Crystal; Case; Method; Remark; Ga 2p3/2 chemical shift referenced to the substrate's own Ga 2p3/2 line [eV]
amorphous InGaZnO4 with 6.9 OH per nm²; "surface Ga atom (bonded to 4 O, and to O of the adsorbate; 2.3 Å below the adsorbate-free surface's top heavy atom) beside intact adsorbed MeOH, coverage 0.86 per nm²"; HSE06 ΔSCF on r²SCAN+rVV10 geometries; "its lab check passed, but had no case like this; one small patch, and a learned potential made the glass; the surface is metastable, as it has a lower form; at best metastable, as a reacted form is lower"; 0.59
bare, unpassivated (10-10) GaN; "surface Ga atom (bonded to 3 N, and to Cl of the adsorbate; 0.1 Å below the adsorbate-free surface's top heavy atom; one of 2 alike) beside the adsorbed product of the step MoO2Cl2 → MoO2Cl* + Cl*, coverage 1.01 per nm²"; HSE06 ΔSCF on r²SCAN+rVV10 geometries; "its lab check passed, but had no case like this; the product may have lower forms"; 0.33